DFT results

1. β-Al1.5Ga0.5O3/β-Ga2O3 heterojunction, coherently strained to (−201)-oriented β-Al0.75Ga1.25O3: a dielectric-dependent hybrid + SOC CBO (β-Ga2O3 − β-Al1.5Ga0.5O3) -1.251 eV, calculated energy gap of β-Al1.5Ga0.5O3 6.859 eV, calculated energy gap of β-Ga2O3 5.210 eV